bare GaN(10-10), surface Ga atom (bonded to 3 N, and to F of the adsorbate; 0.1 Å below the adsorbate-free surface's top heavy atom) beside intact adsorbed XeF2, coverage 1.01 per nm² | PBEsol ΔSCF on r2SCAN+rVV10 geometries (remark: its lab check passed, but had no case like this; its calibration, in a metal, may not carry over; at best metastable, as a reacted form is lower) | Ga 2p3/2 BE (vs. E$_{vac}$ of the adsorbate-free surface, one-point calibration to experiment): 1121.78 eV